Computed values

Within r2SCAN, a neutral interstitial H atom (H_i) in V3P [#82] (calculated in a cell of 32 atoms) is found to have a greatest distance moved by any host atom of 0.074 Å.
Within r2SCAN, a neutral N interstitial in BaBe2N2 [I4/mcm] (30-atom cell) is found to have a greatest distance moved by any host atom of 0.680 Å.
Within r2SCAN, a neutral interstitial B atom (B_i) in AlNi2O4 [#141] (calculated in a cell of 28 atoms) is found to have a greatest distance moved by any host atom of 0.362 Å.
A neutral Al vacancy (site 5 of 5) in Al5NAs4 [Cm] (50-atom cell) was studied in r2SCAN, where its greatest distance moved by any host atom equals 1.055 Å.